First-principles data

| Compound | Space group | System | Functional | Integrated spin magnetization in the atom's Voronoi volume [electrons] | s contribution to the site's PAW-sphere spin magnetisation [electrons] | Spin-up minus spin-down p occupation in the atom's PAW sphere [electrons] | d contribution to the site's PAW-sphere spin magnetisation [electrons] |
|---|---|---|---|---|---|---|---|
| diamond cubic Si | Fd-3m | bismuth–gold defect pair (Bi(Si)–Au(Si)), charge -1, spin 1/2, about C1 symmetry, nucleus: Si with 3 Si at 2.32 to 2.36 Å and 1 Au at 2.37 Å, 3.91 Å from the atom with the most spin | DFT-HSE06 | 0.175 | 0.010 | 0.065 | 0.001 |